DFT results

| crystal | symmetry | case | functional | result |
|---|---|---|---|---|
| tetragonal Sn4CdTe5 | I4/m | (100)-oriented surface, 9.8 Å film | PBEsol | ionization potential 4.19 eV |
| orthorhombic Ga8CuMg2 | Cmmm | - | PBEsol | density of states within about 0.4 eV of the Fermi level 0.372 states/eV per atom |